First-principles data

formula  space group  theory  remark  energy relative to the composition-weighted average of CsPbBr3 and CsPbI3 in their Pnma forms [meV atom⁻¹]
CsPbIBr2  Pmn21  HSE12s  doubtful: it includes the strain energy of another functional's geometry  9.476